Calculated properties

We ran r2SCAN on HSE06 geometries on a hafnium–vacancy defect pair (Hf$_\text{Y}$–V$_\text{Y}$) in cubic Y$_2$O$_3$ (space group Ia$\bar{3}$, no. 206) (charge -1, spin 1/2, on the Y site with 6 O at a mean 2.28 Å and the Y site with 6 O at a mean 2.28 Å, about C1 symmetry, nucleus: O with 4 Y at 2.26 to 2.33 Å, 2.79 Å from the atom with the most spin) (remark: this charge is never the stable one) and found that its ¹⁷O NQCC is -1.56 MHz and its spin density integrated over the atom's Voronoi cell is 0.059 electrons.
We ran HSE06 ΔSCF on r2SCAN+rVV10 geometries on a surface Hf atom (bonded to 6 O, and to F of the adsorbate; 1.0 Å below the adsorbate-free surface's top heavy atom; one of 2 alike) beside intact adsorbed MoF6 on clean m-HfO$_2$(001) (at a coverage of 0.95/nm²) (remark: its lab check passed, but had no case like this; the surface is metastable, as it has a lower form; partly dissociated, with a bond stretched by over 18%; at best metastable, as a reacted form is lower; a bond of the surface opens; less sure for a transition metal in a compound) and found that its Hf 4f7/2 binding energy shift relative to the substrate peak is 0.01 eV.
We ran r²SCAN on an O atom (bonded to 1 In and 2 Ga; 3.12 Å from the defect) at an O vacancy (charge 0; the missing O was bonded to 2 In and 2 Ga; nearest metals In at 2.0 Å, Ga at 2.0 Å, Ga at 2.4 Å, In at 2.9 Å and In at 3.4 Å) in amorphous In-Ga-O with In:Ga = 1:1 (remark: such values missed their lab check; a learned potential made the glass) and found that its nuclear quadrupole coupling constant C_Q of ¹⁷O is 5.97 MHz and its electric field gradient asymmetry parameter is 0.74.
When a surface Ti atom (bonded to 5 O, and to N of the adsorbate; 1.5 Å below the adsorbate-free surface's top heavy atom) beside intact adsorbed NEt3 on hydroxylated anatase TiO$_2$(001) slab with 4.7 terminally bound OH per nm² of surface (at a coverage of 0.78/nm²) is calculated with HSE06 ΔSCF on r2SCAN+rVV10 geometries (remark: the real surface's full reconstruction is left out; its calibration, in a metal, may not carry over; at best metastable, as a reacted form is lower; less sure for a transition metal in a compound), the Ti 2p3/2 BE (vs. E$_{vac}$ of the adsorbate-free surface, one-point calibration to experiment) is 463.62 eV.
When Si–H oxidation in SiH$_2$(SiH$_3$)–H (Si cluster model) by H$_2$SO$_5$(aq) (3 additional explicit water molecules, 1 M preassociated etchant, single-step oxidation) is calculated with ωB97M-V/SMD//B3LYP-D4 (remark: this method missed its lab check; the change with temperature is unreliable; B3LYP-D4 and ωB97M-V disagree, so the saddle may be misplaced; probably too high, as this functional overestimates saddles with a long O-O bond), the Gibbs energy of activation at 80 °C taken as the largest increase from the reactants or any preceding minimum is 150.9 kJ mol⁻¹, the log10 of the Eyring rate constant per bond (s⁻¹) at 80 °C and 1 M preassociated etchant is -9.4, the Gibbs energy of activation at 130 °C taken as the largest increase from the reactants or any preceding minimum is 157.9 kJ mol⁻¹ and the log10 of the Eyring rate constant per bond (s⁻¹) at 130 °C and 1 M preassociated etchant is -7.5.
We ran rev-vdW-DF2 on TaCl$_5$ on the Al-terminated (110) surface of Al$_3$Ta precovered with 17.9 Ta/nm² (A = 1.4 nm²) (remark: an adsorbed state may be short-lived; it may split as it lands) and found that its net charge of the adsorbed species by Bader analysis is -1.89 e, its change in work function due to adsorption is 0.63 eV and its largest harmonic frequency of the adsorbed species is 298 cm⁻¹.
When the band of the up-and-down vibration of H bonded to three Mo (mixed with the in-plane vibration of H bonded to three Mo; one mode per cell) at the reacting site after the step BH3 → BH2* + H* on adsorbate-free Mo(110) (simulation cell of 1.1 nm²) is calculated with r2SCAN+rVV10 (remark: such values missed their lab check in r2SCAN+rVV10; the product may have lower forms), the harmonic normal-mode frequency is 1173 cm⁻¹ and the harmonic wavenumber after deuteration (H → D) is 833 cm⁻¹.
When a Ga atom (bonded to 4 O; to 5 O without the defect; 2.57 Å from the defect) at an O vacancy (charge 0; the missing O was bonded to 1 In and 2 Ga; nearest metals Ga at 1.8 Å, In at 1.8 Å, Ga at 2.6 Å, Ga at 3.3 Å and Ga at 3.3 Å) in amorphous mixed oxide of indium, gallium and zinc in the atomic proportions 1:4:1 is calculated with LAK on r2SCAN geometries (remark: such values missed their lab check; a learned potential made the glass; the sign means little, as η is near 1), the ⁷¹Ga quadrupolar coupling constant C_Q is 13.8 MHz.
We ran r2SCAN+rVV10 on a free-standing θ-Al$_2$O$_3$($\bar{2}$01) slab (C2/m) with 6 cation layers (indices based on a 11.8 × 2.9 × 5.6 Å unit cell, 2×1 supercell, coverage of 2 HF per 41 Å² on each side) (remark: the same calculation in HSE06 missed its lab check; sensitive to the arrangement of H; the k-mesh can miss a band edge) and found that its ionization energy from the bulk VBM averaged over both surfaces is 6.51 eV.
We ran PBEsol on the chlorine–vacancy pair moving on the oxygen sublattice in wurtzite BeO (path: the lowest for long-range travel within one plane, charge +3) (remark: the pair may not be bound; a rival form or path lies close; not checked against measurements) and found that its lowest eigenvalue of the saddle-point elastic dipole tensor relative to the orientation-averaged ground state (positive for lattice expansion) is -2.0 eV, its middle eigenvalue of ΔP = P$_{saddle}$ − ⟨P$_{ground}$ state⟩, with ⟨ ⟩ the average over orientations (positive for lattice expansion) is 0.2 eV and its largest principal value of the saddle-point elastic dipole tensor relative to the orientationally averaged ground-state dipole tensor (positive for lattice expansion) is 11.3 eV.
We ran RPBE//rev-vdW-DF2 on the reaction 5 TiF4(g) + 112/9 SiCl4(g) + 16 H2(g) → Ti5Si3(s) + 80/9 SiCl2F2(g) + 5/9 SiF4(g) + 32 HCl(g) (remark: this method missed its lab check, putting depositions too far uphill) and found that its ΔE$_{elec}$ of reaction is 21.28 eV, its reaction free energy at 200 °C with each gas at 1 bar is 15.02 eV, its reaction free energy at 300 °C with each gas at 1 bar is 13.68 eV and its reaction free energy at 400 °C with each gas at 1 bar is 12.34 eV.
We ran r²SCAN on C on As's site next to O on As's site in zinc-blende AlAs (space group F-43m) (charge 0, Cs symmetry, local vibrational mode: the highest of 12 found about its light atoms, mainly a stretch of Al-C) (remark: further local modes may be missing) and found that its mode frequency (harmonic) is 693 cm⁻¹, its harmonic frequency calculated in the 64-atom host supercell with one k-point is 684 cm⁻¹ and its harmonic vibrational wavenumber after ¹²C → ¹³C isotopic substitution of the defect's C is 672 cm⁻¹.
We ran r²SCAN on S at the (11$\bar{2}$2)[1$\bar{1}$00] symmetric tilt grain boundary of hcp Ru (solute on the Ru site 1.2 Å away from the interface plane, boundary area of 0.95 nm² per solute atom) (remark: this method missed its lab check) and found that its ΔE$_{seg}$ (bulk Ru substitutional reference, negative = exothermic segregation) is -0.89 eV.
When Y migration by the vacancy mechanism in ZrSi2 (space group Cmcm) (on Zr's site, paired with a vacancy of Zr, axes c < a < b) is calculated with RPBE on r2SCAN geometries (remark: the same calculation in r2SCAN missed its lab check), the activation energy for diffusion with a frozen-in vacancy concentration is 4.78 eV.
When a Ga atom (bonded to 4 O at 1.79 to 1.92 Å) in amorphous In-Ga-O with In:Ga = 1:2 (non-defective cell, melt-quench realization 5) is calculated with HSE06 on r2SCAN geometries (remark: such values missed their lab check; a learned potential made the glass), the ⁷¹Ga quadrupolar coupling constant C_Q is 21.9 MHz.
When S on O's site next to Zr on Si's site in alpha-quartz SiO2 (space group P3221) (charge -1, spin 1/2, about C1 symmetry, nucleus: Zr with 3 O at 1.97 to 2.00 Å and 1 S at 2.47 Å, part of the defect and with the most spin) is calculated with PBEsol on HSE06 geometries (remark: hardly checked against measurements for such a metal; the orbital term is left out, and may be large; the isotropic part lacks core polarization), the b(⁹¹Zr) (axial hf coupling, A∥ = a + 2b) is -12.5 MHz.
We ran HSE06 on r2SCAN geometries on an O atom (bonded to 4 In; 3.58 Å from the defect) at interstitial H (charge +1; as a hydroxyl; nearest metals Zn at 2.5 Å, Zn at 2.5 Å, In at 2.7 Å, In at 2.7 Å and In at 2.8 Å) in amorphous In-Zn-O with In:Zn = 5:1 (remark: such values missed their lab check; a learned potential made the glass; the sign means little, as η is near 1) and found that its nuclear quadrupole coupling constant C_Q of ¹⁷O is 1.06 MHz.
When an O atom (bonded to 4 In at 2.16 to 2.23 Å) in amorphous In-Ga-O with In:Ga = 2:1 (non-defective cell, melt-quench realization 8) is calculated with r²SCAN (remark: such values missed their lab check; a learned potential made the glass), the nuclear quadrupole coupling constant C_Q of ¹⁷O is -3.70 MHz and the electric field gradient asymmetry parameter is 0.75.
We ran rev-vdW-DF2 on Ni(CH3NC(CH3)NCH2)(Me-amd) adsorbed on Al-terminated NiAl(100) (Me-amd: N,N'-dimethylacetamidinate) (remark: some starts fell apart, so it may be short-lived) and found that its net charge of the adsorbed species by Bader analysis is -4.46 e, its work function change upon adsorption at one adsorbate per 1.49 nm² is -0.79 eV and its largest harmonic frequency of the adsorbed species is 3058 cm⁻¹.
We ran PBEsol on r2SCAN+rVV10 geometries on a slab model of the monoclinic Hf$_{0.5}$Zr$_{0.5}$O$_2$ ($\bar{1}$11) surface (P21/c, free-standing, 6 cation layers) (Hf and Zr in alternate planes, 2×1 cell, bare, doped with 1 Si for Hf per 88 Å² cell, dopants in the second cation layer) (remark: not checked against measurements) and found that its Si incorporation energy with uptake of α-cristobalite SiO2 and release of monoclinic HfO$_2$ is 2.068 eV per Si and its doping-induced change in the vacuum level difference (dopant-side surface minus opposite surface) is -0.15 eV.
We ran r2SCAN with HSE06 band edges on interstitial Ni in rutile MgF2 (space group P42/mnm) (remark: a lower state may be missing; an unsure finite-size correction) and found that its zero-phonon line energy E$_{ZPL}$ for capture of a hole by the defect with charge +1 is 5.03 eV, its E$_{rel}$ (h⁺ capture at q = +1) is 2.26 eV, its average phonon energy for hole capture in charge state +1 is 48 meV, its lower limit of the Huang-Rhys parameter for hole capture at q = +1 is 47.0, its classical activation energy for non-radiative capture of a hole by the defect with charge +1 is 0.85 eV and its full width at half maximum of the emission band at 300 K for hole capture at charge +1 is 0.91 eV.
When the etch step *Zn + *SH + HI(g) → *Zn-I + H2S(g) (HI turning SH into H2S) on zinc-blende ZnS(110) with H$_2$S at 1:1 to the top-layer Zn, one third of it dissociated into SH and H (cell area 1.22 nm²) is calculated with RPBE//r2SCAN+rVV10 (remark: not checked against measurements; a higher saddle may lie on the way; no saddle was found), the ΔE‡ relative to the initial state is 0.40 eV.
When NbN (space group Fm$\bar{3}$m, no. 225) ([111] tensile test at a constant confining pressure of 8 GPa, other stresses relaxed, stress and strain measured from the hydrostatically compressed state) is calculated with r²SCAN (remark: in r2SCAN the structure is unstable, or nearly so, even before it's strained), the strain enthalpy at 25% tensile strain is 368.5 meV atom⁻¹, the strain enthalpy at 27.5% tensile strain is 458.4 meV atom⁻¹, the strain enthalpy at 30% tensile strain is 558.5 meV atom⁻¹, the strain enthalpy at 32.5% tensile strain is 668.0 meV atom⁻¹, the strain enthalpy at 35% tensile strain is 786.7 meV atom⁻¹ and the strain enthalpy at 37.5% tensile strain is 913.6 meV atom⁻¹.
When a Zn atom (bonded to 4 O at 1.94 to 2.08 Å) in amorphous mixed oxide of indium, gallium and zinc in the atomic proportions 2:1:3 (non-defective cell, melt-quench realization 3) is calculated with HSE06 on r2SCAN geometries (remark: such values missed their lab check; a learned potential made the glass), the ⁶⁷Zn quadrupolar coupling constant C_Q is 19.5 MHz.